According to r2SCAN+D3(BJ)-ATM, Cu3N (space group Pm-3m, No. 221) ((110) plane strained biaxially by -1.6%) has an E_strained − E_unstrained of 3.967 meV atom⁻¹ and a direction-averaged in-plane stress σ_ip (positive for tension) of -3.004 GPa. At the DFT-r2SCAN level, AlAu5 (space group P4/mmm, No. 123) ((001) plane strained biaxially by +1.6%) (remark: doubtful) shows an E_strained − E_unstrained of 3.301 meV atom⁻¹. According to DFT-PBEsol, AlGa2InAs4 (space group Pm, No. 6) (+1.5% axial strain along [100] at fixed cross-section) has an E_strained − E_unstrained of 1.858 meV atom⁻¹ and an applied uniaxial stress (σ > 0 for tension) of 1.726 GPa. At the MEAM (force field) level, TiNi4Al5 (space group P4/mmm) (+1% biaxial strain in the (001) plane) (remark: doubtful: it relaxed to a cell whose proportions differ from the given one's by over 8%) shows an E_strained − E_unstrained of 1.288 meV atom⁻¹ and a direction-averaged in-plane stress σ_ip (positive for tension) of 1.659 GPa. At the SevenNet-0 (machine-learned potential) level, Ga2Ir3Fe (space group P4/mmm, No. 123) (under biaxial strain of +2% in the (110) plane, other dimensions fixed) shows an E_strained − E_unstrained of 17.04 meV atom⁻¹ and a direction-averaged in-plane stress σ_ip (positive for tension) of 9.089 GPa. According to DFT-r2SCAN, Au3Cu2 (space group P-3m1) (+3.6% uniaxial strain along [11-20]) (remark: doubtful) has an E_strained − E_unstrained of -0.803 meV atom⁻¹. At the DFT-r2SCAN level, chalcopyrite GaCuS2 (-3% axial strain along [110] at fixed cross-section) (remark: doubtful: two programs disagree under PBEsol) shows an E_strained − E_unstrained of 8.259 meV atom⁻¹. At the EAM (force field) level, Co8MoWTi2 (space group P3m1, No. 156) (shear strain of +5.4% between the [0001] and [1-100] directions) shows an E_strained − E_unstrained of 5.949 meV atom⁻¹ and a σ_shear of 2.714 GPa. According to MACE-MPA-0 (machine-learned potential), Ir3CuAl3 (space group R3m) (-2.4% biaxial strain in the (10-10) plane) has an E_strained − E_unstrained of 16.84 meV atom⁻¹ and a direction-averaged in-plane stress σ_ip (positive for tension) of -8.285 GPa. According to rVV10, Ge2H6O2S (space group Cmcm, No. 63) (uniaxial strain ε = -2.25% along [010]) has an E_strained − E_unstrained of 0.468 meV atom⁻¹ and an applied uniaxial stress (σ > 0 for tension) of -0.490 GPa. According to vdW-DF-cx, ZnCdS2 (space group P-4m2, No. 115) (under biaxial strain of +1.6% in the (110) plane, other dimensions fixed) has an E_strained − E_unstrained of 5.328 meV atom⁻¹ and a direction-averaged in-plane stress σ_ip (positive for tension) of 2.344 GPa. According to SevenNet-0 (machine-learned potential), Ni2FeB (space group Pnma, No. 62) (under biaxial strain of +1.5% in the (001) plane, other dimensions fixed) has an E_strained − E_unstrained of 5.120 meV atom⁻¹ and a direction-averaged in-plane stress σ_ip (positive for tension) of 5.498 GPa. At the PET-MAD-S 1.6 (machine-learned potential) level, Cd4SnSe4Te (space group R3m, No. 160) ((0001) plane strained biaxially by +1.6%) shows an E_strained − E_unstrained of 3.719 meV atom⁻¹ and a direction-averaged in-plane stress σ_ip (positive for tension) of 1.486 GPa. According to SCAN+rVV10, SiN2 (space group Pa-3, No. 205) ((001) plane strained biaxially by +1.2%) has an E_strained − E_unstrained of 5.132 meV atom⁻¹ and a direction-averaged in-plane stress σ_ip (positive for tension) of 9.788 GPa. At the SevenNet-0 (machine-learned potential) level, Ni4Ca4Si3Ge (space group R3, No. 146) ((0001) plane strained biaxially by +3%) shows an E_strained − E_unstrained of 8.086 meV atom⁻¹ and a direction-averaged in-plane stress σ_ip (positive for tension) of 2.124 GPa. At the MEAM (force field) level, Al3Ni2 (space group I4/mmm, No. 139) (uniaxial strain ε = -2.4% along [100]) shows an E_strained − E_unstrained of 0.693 meV atom⁻¹ and an applied uniaxial stress (σ > 0 for tension) of -1.063 GPa. According to CHGNet 0.3.0 (machine-learned potential), W2Ta12TiZr (space group Fm-3, No. 202) (uniaxial strain ε = +1% along [110]) has an E_strained − E_unstrained of 0.441 meV atom⁻¹ and an applied uniaxial stress (σ > 0 for tension) of 0.772 GPa. According to PET-OMAD-S (machine-learned potential), KH2PO3Se (space group Cm) (+3.6% shear strain between [100] and [010]) has an E_strained − E_unstrained of 1.213 meV atom⁻¹ and a σ_shear of 0.731 GPa. At the PET-OMat-S (machine-learned potential) level, Fe3CrNb2 (space group P63/mmc, No. 194) (uniaxial strain ε = -1.2% along [0001]) shows an E_strained − E_unstrained of 1.217 meV atom⁻¹ and an applied uniaxial stress (σ > 0 for tension) of -2.549 GPa. According to PET-OMat-S (machine-learned potential), Ag5Ca4Sr (space group P4/mmm, No. 123) (under biaxial strain of +1% in the (001) plane, other dimensions fixed) has an E_strained − E_unstrained of 1.232 meV atom⁻¹ and a direction-averaged in-plane stress σ_ip (positive for tension) of 0.726 GPa. According to PET-OMat-S (machine-learned potential), In2TeS (space group Ima2) (+2.4% biaxial strain in the (001) plane) has an E_strained − E_unstrained of 4.191 meV atom⁻¹ and a direction-averaged in-plane stress σ_ip (positive for tension) of 0.886 GPa. According to DFT-PBEsol, RuAsSe (space group P21) (+2% biaxial strain in the (001) plane) has an E_strained − E_unstrained of 14.30 meV atom⁻¹ and a direction-averaged in-plane stress σ_ip (positive for tension) of 6.468 GPa. According to MACE-MPA-0 (machine-learned potential), SnV3O8 (space group P2, No. 3) (under biaxial strain of +2.25% in the (100) plane, other dimensions fixed) has an E_strained − E_unstrained of 12.62 meV atom⁻¹ and a direction-averaged in-plane stress σ_ip (positive for tension) of 7.932 GPa. According to DFT-PBEsol, Co4P4Se3S (space group R3, No. 146) ((11-20) plane strained biaxially by +2%) has an E_strained − E_unstrained of 11.62 meV atom⁻¹ and a direction-averaged in-plane stress σ_ip (positive for tension) of 6.702 GPa. At the MACE-MPA-0 (machine-learned potential) level, CsScH2P2O8 (space group P21/c) (+1.5% uniaxial strain along [100]) shows an E_strained − E_unstrained of 0.764 meV atom⁻¹ and an applied uniaxial stress (σ > 0 for tension) of 1.222 GPa. According to PET-OMat-S (machine-learned potential), Pt7Cu (space group Fm-3m) (+3% biaxial strain in the (001) plane) has an E_strained − E_unstrained of 12.13 meV atom⁻¹ and a direction-averaged in-plane stress σ_ip (positive for tension) of 4.013 GPa. At the SevenNet-l3i5 (machine-learned potential) level, PrKS2 (space group R-3m, No. 166) (under biaxial strain of +1.6% in the (0001) plane, other dimensions fixed) shows an E_strained − E_unstrained of 4.532 meV atom⁻¹ and a direction-averaged in-plane stress σ_ip (positive for tension) of 1.526 GPa. According to Stillinger-Weber (force field), HgCd5S3Te3 (space group Cm, No. 8) ((001) plane strained biaxially by -1.6%) has an E_strained − E_unstrained of 4.022 meV atom⁻¹ and a direction-averaged in-plane stress σ_ip (positive for tension) of -1.415 GPa. At the DFT-r2SCAN level, a sheet of Ge2S3Te (-0.8% biaxial strain in its plane) (remark: doubtful) shows an E_strained − E_unstrained of 1.882 meV atom⁻¹. According to Stillinger-Weber (force field), Hg3ZnS2Se2 (space group Cmm2) (-3% uniaxial strain along [100], other dimensions held) has an E_strained − E_unstrained of 6.613 meV atom⁻¹ and an applied uniaxial stress (σ > 0 for tension) of -2.670 GPa. According to DFT-PBEsol, HfCdCu2Se4 (space group I-42m, No. 121) (uniaxial strain ε = -0.5% along [001]) has an E_strained − E_unstrained of 0.086 meV atom⁻¹ and an applied uniaxial stress (σ > 0 for tension) of -0.164 GPa. According to SG4, GaIn5P3Sb3 (space group P3m1, No. 156) (uniaxial strain ε = -1.2% along [0001]) has an E_strained − E_unstrained of 1.112 meV atom⁻¹ and an applied uniaxial stress (σ > 0 for tension) of -1.040 GPa.